Simulation summary

- anti-Ruddlesden–Popper As$_2$Ca$_4$O in I4/mmm, biaxial ε$_∥$ = +1.5%, (100) plane: GLLB-SC electron effective mass 0.33 m_0